Calculated properties

With DFT-LDA, we obtain for SSeSn in #46 (Ima2 configuration, 57% heteroatomic pairs) an energy difference ΔE with respect to the Ima2 arrangement having 71% dissimilar-atom pairs of -1.624 meV per atom.